Computed values

PBEsol ΔSCF on r2SCAN+rVV10 geometries gives a surface N atom (bonded to 4 Al; 0.1 Å below the adsorbate-free surface's top heavy atom) beside intact adsorbed Mo(CO)6 on clean AlN(10-10) (at a coverage of 1.08/nm²) (remark: its lab check passed, but had no case like this; a bond of the surface opens) a core-level N 1s binding energy (from the vacuum level of the adsorbate-free surface, calibrated to one measured line) of 401.32 eV and a core-level N 1s binding-energy shift (relative to the substrate's own line) of -0.03 eV. HSE06 ΔSCF on r2SCAN geometries gives a Zn atom (with a share of the trapped electrons; neighbours O at 1.98, 2.05 and 2.10 Å; nearest metal Zn at 2.45 Å; 4.29 Å from the defect) at interstitial H (charge -1; as a hydroxyl; nearest metals Zn at 2.4 Å, Zn at 2.4 Å, Zn at 2.7 Å, Zn at 2.8 Å and Zn at 2.9 Å) in amorphous In-Zn-O with In:Zn = 1:3 (remark: not checked against measurements; a learned potential made the glass; it may ionize in a larger cell; metals trap two of the electrons, and in HSE06 such forms are almost never as stable as charge +1; includes a lasting rearrangement of the glass; without the cell's charged background, about 0.2 eV higher per unit of positive charge) a core-level Zn 2p binding-energy shift (relative to its element's mean in the defect-free film) of -0.19 eV. r2SCAN+rVV10//rev-vdW-DF2 gives the reaction CoH(PF3)4* → Co(PF3)4* + H* on Co/Si-terminated CoSi(100) precovered with 2.6 PF3 per nm² (1.56 nm² cell) (remark: the same calculation in rev-vdW-DF2 missed its lab check on clean surfaces' barriers; the energy of spin polarization is rev-vdW-DF2's; the slab's lower magnetic state isn't used) an activation barrier from the adsorbed reactant of 0.69 eV. rev-vdW-DF2 gives the step HI* → H* + I* on the Al-terminated Al3Ti(110) surface with an I precoverage of 6.4 nm⁻² (simulation cell of 1.4 nm² in the surface plane) (remark: this method missed its lab check on clean surfaces' barriers; the layer has a lower arrangement that the search missed) an activation barrier from the adsorbed reactant of 0.64 eV, an energy of the transition state relative to the gas-phase reactant of 0.36 eV and an energy of the transition state less that on the clean surface, both relative to the gas of 0.68 eV. LAK on r2SCAN geometries predicts that a Ga atom (bonded to 4 O at 1.84 to 1.86 Å) in amorphous Ga-Zn oxide (Ga:Zn = 1:5) (defect-free, quenched sample 3) (remark: such values missed their lab check; a learned potential made the glass) has a quadrupole coupling C_Q of ⁷¹Ga of 13.4 MHz. HSE06-D3(BJ)//r2SCAN+rVV10 predicts that the etch step (*Ge)GeF3 + F(g) → *Ge• + GeF4(g) (F• breaking the last Ge-Ge back bond; once the site has reacted with 2 HF) on Ge(111) with every top Ge atom bearing a single H (lateral cell area of 1.25 nm²) (remark: not checked against measurements; its electronic state is in doubt) has a reaction energy (from the separated reactants to the separated products) of -2.73 eV, a reaction energy (from the separated reactants to the adsorbed products, before desorption) of -3.05 eV and a desorption energy of the gaseous product of 0.32 eV. DFT-HSE06 gives the Zn_Ga–Zn_Ga complex in gallium nitride (charge 0, spin 1, about Cs symmetry, nucleus: Ga with 4 N at 1.93 to 1.94 Å, 1.93 Å from the atom with the most spin) (remark: probably depends on the cell's size; the isotropic part lacks core polarization) an isotropic ⁶⁹Ga hyperfine coupling a of -65.0 MHz and an axial ⁶⁹Ga hyperfine coupling b (A∥ = a + 2b) of 1.21 MHz. RPBE//r2SCAN+rVV10 predicts that the reaction Cu* + HCl(g) + 2 CO(g) → Cu vacancy holding 1 H + CuCl(CO)2(g) at a top Cu atom (originally bonded to 1 O) on clean Cu2O(111) (lateral cell area of 1.24 nm²) (remark: not checked against measurements; its electronic state is in doubt) has an overall reaction energy per atom removed of -1.42 eV. ωB97M-V/C-PCM//B3LYP-D4 predicts that the aqueous oxidation of the Ge-Si bond of GeH2F-SiH3 (a cluster model of SiGe) by peracetic acid (3 further explicit waters, etchant at 1 mol/L, multistep oxidation) (remark: this method missed its lab check; the change with temperature is unreliable; ωB97M-V's barriers for Ge and SiGe are far above those from measured etch rates) has a log10 of the Eyring rate per bond in s⁻¹ (80 °C, 1 mol/L of etchant) of -2.7. r2SCAN+rVV10 predicts that a shorted capacitor of tetragonal (P4mm) PbZr0.5Ti0.5O3 (001) between VN(001) electrodes (17 cation planes thick, ending in PbO, ordered alloy, rock-salt VN strained to fit the film, abrupt single-domain model, planes counted from the interface that the polarization points away from) (remark: not checked against measurements) has an out-of-plane polar cation-anion offset in cation plane 13 of 0.51 Å, an out-of-plane polar cation-anion offset in cation plane 14 of 0.38 Å, an out-of-plane polar cation-anion offset in cation plane 15 of 0.49 Å, an out-of-plane polar cation-anion offset in cation plane 16 of 0.41 Å and an out-of-plane polar cation-anion offset in cation plane 17 of 0.30 Å. r2SCAN+rVV10 gives initially unpassivated rhodium (111) surface with hydrogen adsorbed to an areal density of 24.1 atoms/nm² (lateral cell area of 0.75 nm²) (remark: a rebuilt layer, which a real surface needn't reach; r2SCAN+rVV10's magnetism here may be an artefact) a mean Bader charge before the modification (surface Rh bonded to 3 H of the added atoms) of -0.03 e, a mean Bader charge after the modification (surface Rh bonded to 3 H of the added atoms) of 0.11 e, a mean length of the intact back bonds to Rh before the modification (surface Rh bonded to 3 H of the added atoms) of 2.669 Å and a mean length of the intact back bonds to Rh after the modification (surface Rh bonded to 3 H of the added atoms) of 2.694 Å. DFT-HSE06 predicts that the point defect H_i in ordered GeSe0.75S0.25 (space group #2) (alloy with ordered site occupancies) has a distance from the H atom to its nearest neighbour, Ge (charge +1) of 1.51 Å and a distance from the H atom to its nearest neighbour, Ge (charge -1) of 1.75 Å. r2SCAN+rVV10 predicts that the band of the antisymmetric Si-N stretch of NH bonded to two Si (one mode per cell) at the reacting site after the step N-H* + SiH3(NiPr2) → N-SiH3* + HNiPr2 on β-Si3N4(0001) with NH2 and NH coverages of 6.0 and 6.0 nm⁻² (lateral cell size 1.5 nm²) (remark: such values missed their lab check in r2SCAN+rVV10; the product may have lower forms) has a harmonic wavenumber of 967 cm-1. HSE06 ΔSCF on r2SCAN+rVV10 geometries gives an S atom (bonded to 2 C, and to Hf of the surface) of intact adsorbed thiophene on bare monoclinic HfO2(-111) (coverage 0.76 per nm²) (remark: not checked against measurements) a core-level S 2p3/2 binding-energy shift (relative to S bonded to 2 C in gaseous thiophene) of -0.11 eV. r2SCAN+rVV10 predicts that the reaction SiH2Cl* → SiH2* + Cl* (decomposition of an adsorbed fragment; the group's Cl moves to a surface Si atom that is three or more bonds from its site, and its Si atom bonds to a surface Si atom that is two bonds from its site) at the two atoms of one dimer (Si-SiH2Cl and Si-Cl) on otherwise clean 2×1-reconstructed Si(001) with one Ge atom at the closest like top site that shares no bond with the site (2.36 nm² slab cell) (remark: not checked against measurements; the reference surface relaxed to a lower form) has a reaction energy (to the product, at the best site found) of -0.80 eV. r2SCAN ΔSCF predicts that the O_C–Al_Si complex in 4H-silicon carbide (4H polytype, charge -1, on the Si site with 4 C at 1.88 to 1.89 Å and the C site with 4 Si at 1.88 to 1.90 Å, atom: O with 2 Si at 1.71 to 1.75 Å and 1 Al at 1.91 Å, part of the defect) (remark: such values missed their lab check) has a core-level O 1s binding-energy shift (relative to O on C's site at charge +2) of -2.70 eV, an initial-state part of the O 1s shift (relative to O on C's site at charge +2) of -3.29 eV and a final-state (screening) part of the O 1s shift (relative to O on C's site at charge +2) of 0.59 eV. r2SCAN+rVV10 predicts that MoO2Cl2 adsorbed on fluorinated hexagonal La2O3(0001), with 15.0 F per nm² (coverage 0.83 per nm², intact) (remark: not checked against measurements; one of several forms of this termination; the surface is metastable, as it has a lower form) has an adsorption energy (negative if bound) of -1.10 eV. DD-r2SCAN gives the point defect N_i in ordered Hf0.5Zr0.5O2 (space group #7) (net magnetization 0 μB (q = +1), 1 μB (q = 0)) a mass-weighted displacement ΔQ between the charge states (+1/0) of 4.86 amu^½ Å and a largest displacement of an atom between the charge states (+1/0) of 0.64 Å. r2SCAN+rVV10 gives a shorted FeCAP made of (001)-oriented Pca21 Hf0.5Zr0.5O2 and (111)-oriented, nitrogen-terminated TiN electrodes (8 cation planes thick, ordered alloy, rock-salt TiN strained to fit the film, abrupt single-domain model, polarization counted from cubic fluorite, with 1/2 H added for each outermost cation at its top interface, polarized toward the top interface, at the interface that the polarization points toward) (remark: not checked against measurements; an electrode reconstructed; the film reconstructed here) an areal density of O-H bonds of 1.3 per nm², a shortest length of O-H bonds of 1.03 Å and a mean length of O-H bonds of 1.03 Å. DFT-r2SCAN gives an ordered alloy with Si on 1 of 8 P sites in InP (space group F-43m) (neutral In8P7Si cell of symmetry F-43m, in tension along [111], other stresses relaxed) a transverse strain (along [1-10], at 1% tensile strain) of -0.3 %, a transverse strain (along [1-10], at 2.5% tensile strain) of -0.7 %, a transverse strain (along [1-10], at 5% tensile strain) of -1.3 %, a transverse strain (along [1-10], at 7.5% tensile strain) of -1.8 %, a transverse strain (along [1-10], at 10% tensile strain) of -2.2 % and a transverse strain (along [1-10], at 12.5% tensile strain) of -2.4 %. binary-encounter-Bethe (BEB) theory on G0W0 levels//ωB97X-D3(BJ) gives gaseous HfCl2(OH) (name: dichloro(hydroxo)hafnium) (remark: not checked against measurements) an electron-impact ionization rate coefficient (Maxwellian electrons, kT = 2 eV) of 5.5e-16 m³/s, an electron-impact ionization rate coefficient (Maxwellian electrons, kT = 3 eV) of 3.7e-15 m³/s, an electron-impact ionization rate coefficient (Maxwellian electrons, kT = 5 eV) of 2.1e-14 m³/s and an electron-impact ionization rate coefficient (Maxwellian electrons, kT = 10 eV) of 1e-13 m³/s. r2SCAN ΔSCF on r2SCAN+rVV10 geometries gives a Si atom (in a molecule with no bond to the surface; bonded to O and 3 C) of intact adsorbed SiMe3(OMe) on Ru(0001) surface with a 1/4 ML p(2×2) oxygen adlayer in hcp hollow sites (at a coverage of 0.99/nm²) (remark: not checked against measurements) an initial-state part of the Si 2p3/2 shift (relative to Si bonded to O and 3 C in gaseous SiMe3(OMe), after adding the adsorbate-free surface's work function) of 1.55 eV. PBE0-D3(BJ)//ωB97X-D3(BJ) gives the gas-phase dissociative electron attachment e⁻ + SeH(hmds) → Se(hmds)⁻ + H (hmds: bis(trimethylsilyl)amido) (remark: not checked against measurements) a thermochemical threshold energy at 0 K of 0.89 eV. DD-PBE0 on HSE06 geometries predicts that the Li_i–Li_Ga complex in β-gallium oxide (charge 0, spin 1/2, on the Ga site with 4 O at a mean 1.84 Å, about C1 symmetry, nucleus: O with 3 Ga at 1.85 to 1.99 Å, 2.5 Å from the atom with the most spin) (remark: a lower, rearranged state exists) has an isotropic ¹⁷O hyperfine coupling a of -33.5 MHz, an axial ¹⁷O hyperfine coupling b (A∥ = a + 2b) of -22.4 MHz, a quadrupole coupling eQVzz/h of ¹⁷O of 3.50 MHz and a net spin on the atom (in its Voronoi cell) of 0.126 electrons.